Calculated properties

Q: What does r2SCAN meta-GGA give for an O atom (bonded to 1 In, 1 Ga and 2 Zn; 3.28 Å from the defect) at an O vacancy (charge 0; the missing O was bonded to 1 Ga and 2 Zn; nearest metals Ga at 1.4 Å, Zn at 1.6 Å, Zn at 2.4 Å, Zn at 3.2 Å and In at 3.5 Å) in underdense amorphous InGaZnO4 of density 5.24 g/cm³ (remark: not checked against measurements; a learned potential made the glass; with the core hole its sign may differ)?
A: The initial-state contribution to the O 1s binding energy shift from the average over O atoms in the defect-free film is 0.18 eV and the initial-state oxygen 1s core-electron binding energy minus that of the same atom without the defect is -0.33 eV.